rhombohedral Bi1 Sb1 Se3 (#160), 2D form, 2-layer slab; HSE (remark: doubtful); conduction band minimum below the vacuum level: 4.88 eV
WMo3Se4Te4 (Pm), neutral Te vacancy (site 3 of 4), 24-atom cell, from the pure elements; rev-vdW-DF2; E_form: 2.48 eV
Ge2BiSbS5 (Cm); HSE03; computed bandgap: 0.59 eV
Bi2 S3 Sb2 Se1 Te2, 2D form; GGA-PBE (remark: doubtful); conduction band minimum below the vacuum level: 4.78 eV
tetragonal Ga1 Li2 Rh1 (#119), neutral V_Li center (next to 4 Ga, 4 Li and 6 Rh), 32-atom supercell at -3% (001) epitaxial strain; GGA-PBEsol; average displacement of first-nearest-neighbor atoms away from the defect site: -0.050 Å; largest atomic shift in the host crystal: 0.172 Å
monoclinic Hf1 S1 Se1 (#10), 2D form, 3-layer slab; DFT-LDA; computed bandgap: 0.46 eV
monoclinic Ba4 Cs1 I12 Rb3 (#6); DFT-LDA (remark: doubtful: it includes the strain energy of another functional's geometry); formation enthalpy: -2.01 eV per atom
tetragonal Ge1 Si1 W1 (#107), (100)-oriented surface, d_slab = 6.5 Å; DFT-LDA; DOS near EF (about ±0.2 eV): 0.739 states/eV per atom
orthorhombic O3 S3 W2 (#69); PET-MAD-S 1.6 (machine-learned potential) (remark: doubtful: the cell and its end members may not have kept one structure); mixing energy relative to WO₃ and WS₃ in the Pm-3m structure: 92.71 meV/atom
4Hb-TaSe2 (P63/mmc), sheet, 2 layers; PBE+D3(BJ) (remark: doubtful); electron work function: 5.39 eV
monoclinic Al2 O8 Sn1 Zn3 (#8); DFT-LDA; computed widest gap in the density of states around EF: 1.756 eV; computed HOMO-LUMO gap: 1.756 eV
SrSnS3 (Pnma), neutral Sn-on-S antisite (next to 1 Sn), 40-atom cell, from the pure elements; PET-OMAD-S+D3(BJ) (machine-learned potential); E_form: 3.79 eV
Ga4NAs3 (Cm); PBEsol+D3; DOS near EF (about ±0.4 eV): 0.071 states/eV per atom
WMoSi4 (C2/m), (110) surface, 8.9 Å film; MACE-MPA-0 (machine-learned potential); E_surf: 2.31 J/m2
cubic aluminum phosphide; GGA-PBE; lattice parameter a: 5.506 Å; crystallographic density Dx: 2.307 g/cm³; average distance from each atom to its closest neighbor: 2.384 Å; average distance from Al to its 4 nearest neighbors: 2.384 Å; vs experimental value: a = 5.46 Å (300 K), density 2.4 g/cm³ (cubic, 300 K)
Li2AgSn2 (I41/amd), (001) surface, 5.0 Å film; PBE+D3; E_surf: 1.09 J/m2
tetragonal ordered W₀.₅Mo₀.₅O₃ (#85), neutral V_W center, pure-element reservoirs, 32-atom supercell; GGA-PBEsol; E_form: 16.83 eV
Ta2AsP (Imm2), (010) surface, 6.8 Å film; GGA-PBE; average distance from each atom to its closest neighbor: 2.523 Å; extent of the slab's atomic coordinates along the surface normal: 5.678 Å; min. internuclear distance: 2.484 Å
trigonal Nb1 S2 Se2 W1 (#156); PBE+D3(BJ); DOS near EF (about ±0.4 eV): 0.386 states/eV per atom
TiMo (Cmmm), (010) surface, 9.3 Å film; GGA-PBEsol; DOS near EF (about ±0.2 eV): 1.192 states/eV per atom
cubic Al1 Sc2 Zn1 (#225), (110)-oriented surface, d_slab = 9.4 Å; GGA-PBEsol; average distance from each atom to its closest neighbor: 2.849 Å; extent of the slab's atomic coordinates along the surface normal: 7.217 Å; min. internuclear distance: 2.814 Å
monoclinic C5 Hf1 Nb1 Ta3 (#8); MACE-MPA-0 (machine-learned potential); formation enthalpy: -0.25 eV per atom
monoclinic Al4 O8 Si1 (#12), (001)-oriented surface, d_slab = 14.8 Å; RPBE (remark: doubtful: it includes the strain energy of another functional's geometry); E_surf: 1.71 J/m2
hexagonal Gd1 Ni5 (#191); r²SCAN; DOS near EF (about ±0.4 eV): 0.863 states/eV per atom; spin polarization around the Fermi energy: -43.28 %; largest on-site spin moment: 6.744 Bohr magnetons
monoclinic ordered Zr₀.₅Ti₀.₅O₂ (#13), (001)-oriented surface, d_slab = 5.2 Å; DFT-LDA; E_surf: 1.29 J/m2
indium phosphide (InP), (110)-oriented surface, d_slab = 16.9 Å; HSE06@PBE; computed minimum direct band gap: 1.478 eV; vs experimental value: bulk InP (zincblende, F-43m): band gap 1.29 eV (300 K)
PbCl2-type ThS2 (Pnma), (001) surface, 4.3 Å film; GGA-PBEsol; computed bandgap: 3.02 eV
cubic Cl6 K1 Pt1 Rb1 (#216); GGA-PBEsol; hole effective mass mh* harmonically averaged over directions: 2.457 m₀; shear modulus (VRH average): 8.23 GPa; polycrystalline Young's modulus (Hill): 20.86 GPa; maximum phonon frequency at Γ (simulation cell): 342.3 1/cm; mixing energy relative to K₂PtCl₆ and Rb₂PtCl₆ in the Fm-3m structure: 0.833 meV/atom; νH: 0.267
gold (Au), (111)-oriented surface, d_slab = 16.5 Å; PBEsol+D3(BJ); electron work function: 5.35 eV; vs experimental value: work function 5.3 eV (single crystal, (111) face)
monoclinic Be2 Na2 O3 (#14), (001)-oriented surface, d_slab = 9.8 Å; HSE06@PBE; conduction band minimum below the vacuum level: 1.40 eV
Ga2PAs (P3m1), (11-20) surface, 3.9 Å film; HSE06@PBE; computed bandgap: 2.58 eV; vs experimental value: bulk GaP0.5As0.5 (alloy, F-43m): band gap 2.05 eV
hexagonal scandium phosphide (ScP) (#194), (11-20)-oriented surface, d_slab = 7.4 Å; r²SCAN; conduction band minimum below the vacuum level: 4.18 eV